Computed values

Within RPBE, LiLaTi2O6 [I-42m] (at 1.5 GPa) is found to have a V/N of 11.6 Å³ per atom.